DFT results

hydroxylated α-cristobalite SiO2(101) (single silanols, 4.9 OH/nm²), band of the Hf-N stretch of N bonded to two C and Hf (mixed with the rock of CH3 bonded to N; symmetric N-C stretch of CH3 bonded to N; one mode per cell) at the reacting site after the step O-H* + HfCp(NMe2)3 → O-Hf(NMe2)3* + CpH, 1.6 nm² supercell; PBEsol (remark: not checked against measurements; the product may have lower forms); absolute IR intensity A per cell (E-field perpendicular to the surface) 10 km/mol